formula, symmetry, system, theory, remark, result
ferroelectric orthorhombic ZrO₂, -, Hᵢ center, HSE06 hybrid DFT, -, (+1/−1) level relative to the valence band maximum 3.97 eV; (+1/−1) level's depth below the conduction band minimum 1.53 eV
RhGeTe, Pbca, N_Te center, r2SCAN with HSE06 band edges, -, (0/−1) level relative to the valence band maximum 0.28 eV; (0/−1) level's depth below the conduction band minimum 0.38 eV
magnesium zinc selenide MgZn₇Se₈, F4̄3m, "Zn_Se center, 16e (0.63, 0.63, 0.63)", DD-RSH-CAM, -, (+2/+1) level relative to the valence band maximum 2.00 eV; (+2/+1) level's depth below the conduction band minimum 1.16 eV; (+1/0) level relative to the valence band maximum 2.23 eV; (+1/0) level's depth below the conduction band minimum 0.94 eV; (0/−1) level relative to the valence band maximum 2.88 eV; (0/−1) level's depth below the conduction band minimum 0.28 eV
Sr₃GeO₅, P4/ncc, Al_Ge center, r2SCAN with HSE06 band edges, further charges may be stable, (0/−1) level relative to the valence band maximum 1.07 eV; (0/−1) level's depth below the conduction band minimum 3.55 eV
Cd₄SeS₃, Pmn2₁, "Se_Cd center, 4b position, fractional coordinates 0.24, 0.66, 0.98", HSE06 hybrid DFT, further charges may be stable, (+2/+1) level relative to the valence band maximum 0.32 eV; (+2/+1) level's depth below the conduction band minimum 1.73 eV; (+1/0) level relative to the valence band maximum 0.65 eV; (+1/0) level's depth below the conduction band minimum 1.39 eV; (0/−2) level relative to the valence band maximum 1.94 eV; (0/−2) level's depth below the conduction band minimum 0.10 eV
indium niobium oxide InNbO₄, C2/m, Mg_In center, DD-RSH-CAM, -, (+1/0) level relative to the valence band maximum 1.94 eV; (+1/0) level's depth below the conduction band minimum 4.56 eV; (0/−1) level relative to the valence band maximum 2.09 eV; (0/−1) level's depth below the conduction band minimum 4.41 eV
SrGe2P2, P42mc, C on P's site, HSE06 hybrid DFT, -, (0/−1) level relative to the valence band maximum 0.08 eV; (0/−1) level's depth below the conduction band minimum 1.04 eV
SrCaNF, R3m, Nd_Ca center, HSE06 hybrid DFT, 4f levels left out, (+1/0) level relative to the valence band maximum 2.68 eV; (+1/0) level's depth below the conduction band minimum 0.17 eV